HSE06 predicts that a complex of a substitutional N impurity at the O site and a substitutional F impurity at the O site in rutile stannic oxide (remark: F_O–N_O(+6) can rearrange into a lower defect; F_O–N_O(+6) may not be converged; the host may rearrange around F_O–N_O(+6)) has a μ_spin(q = +6) of 0 μB. r²SCAN with HSE06 band edges predicts that a substitutional Be impurity at the B site in RbZn4(BO3)3 [P2/c, No. 13] (2f position, fractional coordinates 0.5, 0.65, 0.25) (remark: further charges may be stable) has an unpaired-electron count n_unp at a net charge of 0 of 1 and an unpaired-electron count n_unp at a net charge of -1 of 0.00. r2SCAN predicts that dilute-limit Te incorporation in trinickel silicide [Pm-3m, No. 221] (remark: it replaces Si) has a heat of solution ΔH_sol at the solubility limit of 1.29 eV and a change in volume on solute incorporation of 9.4 Å³ per solute atom. r²SCAN+rVV10 with HSE06 band edges gives Ba on Rb's site in RbTi2Br9 [P2/c] a ZPL (h⁺ capture at q = 0) of 1.89 eV, a relaxation energy for hole capture in charge state 0 of 0.31 eV, a mean phonon energy of the q → q + 1 hole-capture transition with q = 0 of 30 meV, a HR factor S, lower limit (h⁺ capture, charge state 0) of 10.2, a crossing-point barrier for nonradiative multiphonon hole capture by the center in charge state 0 of 2.03 eV and a vertical emission energy for radiative hole capture by the 0 state of 1.58 eV. r²SCAN+rVV10 gives YO [P-3m1] a layer strain upon isolation from the bulk of 0.8 %, a repeat distance per layer in the bulk of 6.25 Å and a shortest interlayer contact of 3.91 Å. r²SCAN with HSE06 band edges predicts that a native Y interstitial in yttrium sesquisulfide [Pnma, No. 62] (remark: further charges may be stable) has a (3+/2+) defect level above the top of the valence band of 1.25 eV, a (3+/2+) defect level below the bottom of the conduction band of 0.20 eV, a (2+/+) defect level above the top of the valence band of 1.37 eV, a (2+/+) defect level below the bottom of the conduction band of 0.09 eV, a (+/0) defect level above the top of the valence band of 1.43 eV and a (+/0) defect level below the bottom of the conduction band of 0.02 eV. HSE06 gives the (11-1) surface of CaMnSi2O6 [C2/c] (ending in CaO over Si, from the bulk band edges) a VBM depth below vacuum of 5.4 eV. r2SCAN gives the (001) surface plane of Li4Sr3Si2N6 [C2/m, No. 12] (top layer half a plane of Sr, then 2 Li) a surface energy σ of 1.1 J m-2. r2SCAN predicts that a complex of a substitutional Hf impurity at the In site and a substitutional C impurity at the O site in cubic indium sesquioxide (remark: C_O–Hf_In(+7) may not be converged; the host may rearrange around C_O–Hf_In(+5); C_O–Hf_In(+5) may not be converged) has a (7+/5+) defect level above the top of the valence band of 0.13 eV. r²SCAN+U gives cubic SrVO3 a magnetic moment of 0.2 Bohr magnetons per atom. r²SCAN+rVV10 gives the (110) surface plane of SrCaAuBi [F-43m, No. 216] (top layer SrCaAuBi, then SrCaAuBi) a directionally averaged tensile surface stress of 1.0 N/m. r²SCAN+rVV10 gives the (102) surface plane of NbV3O10 [P-4m2, No. 115] (top layer O (out of VO), then O (out of NbO3), half a plane of O, VO2 (out of VO3), V and VO, from the bulk band edges) a VBM depth below vacuum of 8.0 eV. r²SCAN+rVV10 with HSE06 band edges predicts that an Al-on-Y antisite in Ba2YAlSe5 [P-1, No. 2] has an unpaired-electron count n_unp at a net charge of +1 of 1 and an unpaired-electron count n_unp at a net charge of 0 of 0.00. r2SCAN predicts that the (20-21) surface of Ba2(NO3)(OH)3 [P-62m] (ending in half a plane of OH over O) has a surface energy σ of 0.6 J m-2. r2SCAN gives a chemically disordered alloy of GdDyO3 [Ia-3, No. 206] a mean Gd–O NN distance of 2.32 Å and a mean Dy–O NN distance of 2.29 Å. HSE06 predicts that a complex of Fe at an interstitial site and a Ga substitutional in elemental silicon has an association energy for Ga_Si^- + Fe_i^+ + h⁺ ⇌ (Ga_Si-Fe_i)^+ (positive means attraction) of 0.81 eV and an association energy for Ga_Si^- + Fe_i^+ ⇌ (Ga_Si-Fe_i)^0 (positive means attraction) of 0.58 eV. r2SCAN gives the (001) surface of Ca2Pt2Ga3Sn [Cm] (ending in half a plane of Ga over Pt) an E_vac − E_F of 3.7 eV. r2SCAN gives the (10-10) surface of Au3In2 [P-3m1] (ending in half a plane of AuIn over Au) an E_vac − E_F of 4.5 eV. r²SCAN with HSE06 band edges gives a substitutional N impurity at the S site in Cu2ZnSiTe2S2 [C2, No. 5] an unpaired-electron count n_unp at a net charge of 0 of 1 and an unpaired-electron count n_unp at a net charge of -1 of 0.00. r2SCAN gives a dilute substitutional O impurity at the N site in Zr3AlN [Cmcm, No. 63] (remark: with a chemical potential of -4.24 eV for the replaced atom) a dissolution energy from the elemental solute of -5.93 eV. r²SCAN with HSE06 band edges predicts that a substitutional Co impurity at the Zr site in ZrSi2O6 [C2/c, No. 15] (remark: further charges may be stable) has a photoluminescence linewidth at 300 K for recombination of a valence-band hole with the defect in charge state -2 of 0.70 eV. r²SCAN+rVV10 with HSE06 band edges gives a substitutional Co impurity at the Cu site in chalcostibite copper antimony disulphide [Pnma, No. 62] an unpaired-electron count n_unp at a net charge of +1 of 3, an unpaired-electron count n_unp at a net charge of 0 of 2, an unpaired-electron count n_unp at a net charge of -1 of 1 and an unpaired-electron count n_unp at a net charge of -2 of 0.00. HSE06 predicts that Mg on Si's site next to a vacancy of Si in 4H-SiC [P63mc] (remark: Mg_Si–v_Si(-4) may not be converged; Mg_Si–v_Si can rearrange into a lower defect; another spin is within 0.1 eV) has a μ_spin(q = -4) of 2 μB. r²SCAN with HSE06 band edges predicts that a substitutional Sr impurity at the Ag site in delafossite AgRhO2 [R-3m, No. 166] (remark: further charges may be stable) has a (+/0) defect level above the top of the valence band of 2.06 eV and a (+/0) defect level below the bottom of the conduction band of 0.04 eV.